{"compound": "K₃Ag₂Cu₂O₈", "space_group": "P1̄", "method": "DFT (r2SCAN)", "density [g/cc]": 4.12, "decomposition energy (negative if stable) [meV/atom]": 60, "cohesive energy [eV atom⁻¹]": 3.38, "DOS at E_F [per eV per atom]": 0.40}
{"compound": "Na2Cu4Hg2S5", "space_group": "Fmm2", "method": "DFT (r2SCAN)", "density [g/cc]": 5.45, "decomposition energy (negative if stable) [meV/atom]": 72, "cohesive energy [eV atom⁻¹]": 3.02}